At the r2SCAN level, the (100) L21 Co$_{2}$TiGa surface (terminated by 2 Co over TiGa) shows a workfunction of 4.34 eV.
According to HSE06, the complex formed by a Zn substitutional on Ga and a missing Ga atom (Zn$_\text{Ga}$–v$_\text{Ga}$) in GaSb (gallium antimonide) has a (2-/3-) level relative to the valence band maximum of 0.45 eV, a (2-/3-) level's depth below the conduction band minimum of 0.30 eV, a (3-/4-) level relative to the valence band maximum of 0.74 eV and a (3-/4-) level's depth below the conduction band minimum of 0.02 eV.